platinum sesquisulfide (R-3m)
functional: r2SCAN+D4
net spin moment: 0.0 μB per atom